First-principles data

GeSc2SeTe3 (space group Imm2)
functional: LDA
cell volume per atom: 26 Å3/atom

MoSSe (space group P-6m2), tantalum substituting for molybdenum (Ta_Mo) (next to 6 Se), substitution level 1/8
functional: MACE-MPA-0 (machine-learned potential)
remark: doubtful: it includes the strain energy of another functional's geometry
substitutional energy: -0.2 eV

MnP-type PtGe, (001) slab, film 12.1 angstroms in thickness
functional: PBEsol
E_surf: 1.4 J/m2

GaAlN2 (space group P-4m2)
functional: PBEsol
unit cell dimension a: 3.143 Å
lattice parameter c: 8.858 Å
ρ_calc: 4.735 g/cm³
mean nearest-neighbour (NN) spacing: 1.915 Å
minimum nearest-neighbour distance: 1.897 Å

Mo-Ru compound MoRu3 (space group P6_3/mmc), (0001) slab, film 6.4 angstroms in thickness
functional: LDA
work function: 5.2 eV

Zr2CS MAX phase (space group P6_3/mmc), neutral sulfur self-interstitial (S_i), relative to the pure elements, supercell of 32 atoms
functional: LDA
remark: doubtful: it includes the strain energy of another functional's geometry
ΔEf: 3.7 eV

anatase-type ZrO2, phosphorus substituting for oxygen (P_O), substitution level 1/20
functional: PBEsol
total spin magnetic moment of the cell: 1 Bohr magnetons
maximum spin magnetic moment on a single atom: 0.307 Bohr magnetons

Li2PbGeS4 (space group I-42m), (100) surface, 16.2 Å film
functional: PBEsol
ionisation energy: 6.2 eV